cubic GaP, complex of an O substitutional on P and a N substitutional on P (O(P)–N(P)), charge +1 | DFT (r2SCAN) (remark: such values missed their lab check, which had only other elements; one k-point can split like atoms by about 0.3 eV) | initial-state Ga 2p core-level binding energy shift relative to the pristine crystal for an atom 3.8 Å from the defect center: 0.79 eV | initial-state Ga 2p core-level binding energy shift relative to the pristine crystal for an atom 4.1 Å from the defect center: 0.67 eV | P 2p ΔBE (initial state, defective minus perfect crystal, 2-atom average at 4.9 Å from the defect center): 0.18 eV | P 2p ΔBE (initial state, defective minus perfect crystal, 2-atom average at 5.2 Å from the defect center): 0.23 eV | initial-state P 2p core-level binding energy shift relative to the pristine crystal for an atom 5.7 Å from the defect center: 0.16 eV
V_O–2H complex near the o-Hf₀.₅Zr₀.₅O₂(100)/a-SiO₂ interface, 5.9 Å into the orthorhombic Hf0.5Zr0.5O2 from interface 1 | hybrid DFT (HSE06) (remark: one site in one model; a broken-symmetry spin state; this method missed its lab check) | Fermi energy, from the orthorhombic Hf₀.₅Zr₀.₅O₂ VBM, at which charge states -1 and -2 are equally stable: 5.32 eV | Fermi energy, from the orthorhombic Hf₀.₅Zr₀.₅O₂ VBM, at which charge states -2 and -3 are equally stable: 5.40 eV
indium- and gadolinium-codoped wurtzite AlN, with 8.33% and 8.33% of cation sites occupied, respectively, stress-free, one quasi-random Al40In4Gd4N48 cell | hybrid DFT (HSE06) (remark: the same calculation in r2SCAN+rVV10 missed its lab check) | optical dielectric constant normal to the c-axis: 4.59 | extraordinary component of the high-frequency dielectric tensor, E ∥ c: 4.73
reaction Co(acac)3(g) + 3/2 SiH3Cl(g) → CoSi(s) + 21/8 CH3CHCHC(CH3)O(g) + 1/2 SiHCl3(g) + 3/2 CO2(g) + 3/8 CO(g) + 2 H2(g), acac: acetylacetonate | r2SCAN+rVV10//rev-vdW-DF2 (remark: this method missed its lab check, putting depositions too far uphill) | E_elec(products) − E_elec(reactants): 1.63 eV | Gibbs reaction energy at 200 °C, all gases at 1 bar each: -2.03 eV | Gibbs reaction energy at 300 °C, all gases at 1 bar each: -2.73 eV | Gibbs reaction energy at 400 °C, all gases at 1 bar each: -3.42 eV
originally bare monoclinic HfO₂(-111) to which HCl has been added at 0.8 per nm², recoil ejection of HfCl from the surface, kick along the outward normal to the group HfCl as a whole with ligands that it shared with its neighbours, which has 6 Hf-O and 2 Cl-Hf bonds to the surface and whose Hf lies 1.82 Å below the highest atom, 1.31 nm² cell at 0 K, one trajectory after a recoil of 22.91 eV, the departing fragment being the kicked atoms with any ligands that hung on them, less any that have broken away | r2SCAN molecular dynamics | rise of the departing fragment at a time of 11.8 fs: 0.53 Å | rise of the departing fragment at a time of 23.8 fs: 1.02 Å | rise of the departing fragment at a time of 37.3 fs: 1.53 Å | rise of the departing fragment at a time of 52.3 fs: 2.03 Å | rise of the departing fragment at a time of 68.8 fs: 2.52 Å | rise of the departing fragment at a time of 88.3 fs: 3.01 Å
hydroxylated (001) surface of monoclinic ZrO₂ with 7.5 bridging OH groups per nm², O atom (in C7H12HfNO; bonded to H and Hf, and to Zr of the surface) of the adsorbed product of the step O-Hf(C5H5)(NMe2)2* + H2O → O-Hf(C5H5)(NMe2)(OH)* + HNMe2 (earlier: HfCp(NMe2)3 binds at O-H and loses NMe2 as HNMe2), coverage 0.93 per nm² | r2SCAN ΔSCF on r2SCAN+rVV10 geometries (remark: its lab check passed, but had no case like this; the product may have lower forms) | BE(O 1s) relative to E_vac of the surface prior to adsorption (single-line experimental calibration): 536.81 eV | XPS chemical shift of O 1s from the substrate component: 1.79 eV | initial-state component of the O 1s binding energy shift with respect to the substrate line: 0.64 eV | final-state contribution to the O 1s core-level shift relative to the substrate peak: 1.15 eV
TaSi₂ (space group P6₂22, No. 180), added Sb atom, having taken the site of one Si, which it pushed off | DFT (r2SCAN) | atomic magnetic moment of antimony: 0 Bohr magnetons | relaxation volume: 26.9 Å³ | shortest antimony-silicon distance: 2.69 Å | shortest antimony-tantalum distance: 2.69 Å
W₂C (space group P-31m, No. 162), Au substitutional on W (Au(W)), rich limits set by the pure elements or spontaneous vacancies, ignoring other compounds | PBEsol on r2SCAN geometries (remark: not checked against measurements) | Au impurity formation energy in the W-rich limit, referenced to bulk Au: 2.69 eV | Au impurity formation energy in the C-rich limit, referenced to bulk Au: 2.59 eV
amorphous gallium zinc oxide with an atomic Ga:Zn ratio of 1:2, Zn atom (with a share of the trapped electrons; neighbours O at 2.02, 2.06 and 2.10 Å; nearest metal Ga at 2.44 Å; 3.83 Å from the defect) at interstitial H (charge -1; as a hydroxyl; nearest metals Ga at 2.3 Å, Ga at 2.5 Å, Ga at 2.5 Å, Zn at 3.0 Å and Zn at 3.5 Å) | DFT (r2SCAN) (remark: not checked against measurements; a learned potential made the glass; metals trap two of the electrons, and in HSE06 such forms are almost never as stable as charge +1; without the cell's charged background, about 0.2 eV higher per unit of positive charge; with the core hole its sign may differ) | initial-state Zn 1s core-level shift (CLS) from the mean Zn binding energy in the defect-free film: 0.26 eV | initial-state chemical shift of the Zn 1s XPS binding energy from the same atom's defect-free value: 0.78 eV
Ag interstitial in a-AlN, charge -1, Fermi level at mid-gap, mean over cells' lowest sites | HSE06 on r2SCAN geometries (remark: not checked against measurements; a learned potential made the glass) | solution energy referenced to the isolated Ag atom: 0.73 eV
reaction Hf(NH3)Cp2* → Hf(NH3)(Cp)* + (Cp)* on Hf/N-terminated HfN(100) | rev-vdW-DF2 (remark: the barrier may be far too high, as the path may not begin at the reactant's lowest pose) | length of the breaking Hf-C bond in the transition state: 3.20 Å | modulus of the imaginary harmonic frequency of the transition structure on a rigid slab: 74 cm⁻¹ | Bader charge on the adsorbate in the transition state (net): -0.68 e | ZPE correction to the forward barrier: -0.05 eV
amorphous indium gallium oxide with an atomic In:Ga ratio of 1:1, Ga atom (bonded to 4 O; 3.19 Å from the defect) at an O vacancy with one H 2.5 Å away (charge -1; as H on metal; the missing O was bonded to 3 In; the metals nearest to the vacant site are In at 1.6 Å, In at 1.9 Å, In at 2.2 Å, Ga at 3.2 Å and In at 3.5 Å) | LAK on r2SCAN geometries (remark: such values missed their lab check; a learned potential made the glass; metals trap two of the electrons, and in HSE06 such forms are almost never as stable as charge +1) | ⁷¹Ga C_Q: 19.3 MHz